First-principles data

Compound; Symmetry; Case; Theory; Remark; Result
tetragonal La2FeAlC; P4/mmm, #123; -; DFT-PBEsol; -; bulk modulus B0 88 GPa
Hf7TiC8; C2/m; -; r2SCAN+SOC; doubtful: it includes the strain energy of another functional's geometry; enthalpy of formation -1.11 eV atom⁻¹
cubic Mg3Ga; Pm-3m, #221; -; r2SCAN+SOC; -; cell volume per atom 20.1 Å³/atom
monoclinic SnGeS2Se2; P2_1/m, #11; -; r2SCAN+rVV10; -; "a-axis lattice constant 6.292 Å; b 3.631 Å; c 12.10 Å; calculated density 4.965 g/cc; average nearest-neighbour interatomic distance 2.508 Å; β (conventional cell) 90.37 °"
rhombohedral Sc4Rh2Ga; R-3m, #166; Zn on the Ga site (Zn_Ga), 1 in 4; DFT-HSE06; -; energy of substitution 0.72 eV
Rb2LiTiCl6; P-3m1; -; HSE12s; without LO-TO splitting; maximum zone-center phonon frequency (no LO-TO splitting) 383 cm^-1
monoclinic MgGaAlO4; Cm, #8; Pb on the Al site (Pb_Al) (6-fold site), 1 in 8; WC; -; "net spin magnetic moment per cell 0.926 μB; largest atomic spin magnetic moment 0.226 μB"
monoclinic CdAl4SbAsP2Se; Pm, #6; -; DFT-r2SCAN; doubtful; electron effective mass m* 0.34 m0
MnCuGa; P63/mmc; (10-10) surface, 10.6 Å film; DFT-r2SCAN; -; "N(E) within ~0.2 eV of EF 0.527 states/eV per atom; near-EF spin polarization -32.17 %; largest atomic spin magnetic moment 3.957 μB"
tetragonal SrCuMnGe2; I-4m2, #119; -; DFT-HSE06; -; magnetization M 0.80 Bohr magnetons per atom
LaIrGe2; Cmcm; (001) surface, 6.6 Å film; DFT-HSE06; -; electron work function 4.00 eV
scheelite-type calcium molybdate (001); -; 8.5 Å film; DFT-PBEsol; -; conduction band minimum below the vacuum level 4.10 eV
Cu3Ge; Pm-3m; (311) surface, 11.0 Å film; DFT-PBEsol; -; N(E) within ~0.2 eV of EF 0.338 states/eV per atom
tetragonal Pt8Sn (110); I4/mmm, #139; 11.8 Å film; r2SCAN+D3(BJ)+SOC; -; N(E) within ~0.2 eV of EF 1.027 states/eV per atom
hexagonal LaYIn6; P-6m2, #187; neutral Y antisite on the In site (Y_In) (site 2 of 2), 24-atom cell, from the pure elements; DFT-HSE06; doubtful: it includes the strain energy of another functional's geometry; formation enthalpy 0.10 eV
hexagonal Zr3CN2; P-6m2, #187; Mo on the Zr site (Mo_Zr) (site 2 of 4), 16.7% Mo; DFT (LDA); -; N(E) within ~0.4 eV of EF 0.358 states/eV per atom
monoclinic SiGe7; Cm, #8; -; BLYP; -; cell volume per atom 25.2 Å³/atom
trigonal InGa4Al3Se8; P3m1, #156; Si on the Al site (Si_Al) (site 1 of 3), 1 in 12; r2SCAN+D3(BJ); -; energy of substitution 2.42 eV
Sr4MoAlO8; Cmmm; neutral O vacancy (next to 1 Al), 28-atom cell; BEEF-vdW; -; "N(E) within ~0.4 eV of EF 0.235 states/eV per atom; near-EF spin polarization 96.59 %; net spin magnetic moment per cell 4 μB"
tetragonal La3Li3Bi2Sb2; I-4, #82; -; DFT-HSE06; -; computed E_gap 0.68 eV
Au2ZnGa2; P63/mmc; Cu substituting for Au, 1 in 12; DFT-r2SCAN; -; "a-axis lattice constant 4.029 Å; c 13.05 Å; ⟨dNN⟩ (dopant site, 8-fold coordination) 2.549 Å; atomic volume change ΔΩ/Ω0 -1.308 %"
triclinic TiGa6AlAs8; P1, #1; close pair; SevenNet-0+D3(BJ) (machine-learned potential); -; E(pair) − E(isolated defects) -0.204 eV
trigonal SnPt3SSe7; P3m1, #156; neutral Se-site vacancy (V_Se) (site 4 of 7), 36-atom cell; MS1; -; N(E) within ~0.4 eV of EF 0.187 states/eV per atom
rhombohedral Pt2CuGa3; R-3c, #167; neutral Cu antisite on the Ga site (Cu_Ga), 24-atom cell, from the pure elements; DFT-r2SCAN; -; formation enthalpy 1.22 eV